- step (CH3)3CNH2* → CH3C(CH2)(CH3)NH2* + H* on DMBD-precovered Ru(0001) (1.3 DMBD/nm²), 1.59 nm² cell, dmbd: 2,3-dimethylbutadiene: RPBE//rev-vdW-DF2 energy barrier for the surface reaction from the adsorbed initial state 0.93 eV
- NH3* → NH2* + H* on Cp-precovered Ir(111) (1.2 Cp/nm²), in-plane cell area 1.61 nm²: r2SCAN+rVV10//rev-vdW-DF2 (remark: the same calculation in rev-vdW-DF2 missed its lab check on clean surfaces' barriers) energy barrier for the surface reaction from the adsorbed initial state 1.32 eV, activation energy of the reverse reaction from the separately adsorbed products 1.12 eV